Ti3S in Cmcm, (010) surface, 9.2 Å film / r²SCAN / vacuum work function 4.1 eV
La2InGe in Amm2, (010) surface, 9.2 Å film / GGA-PBEsol / vacuum work function 3.1 eV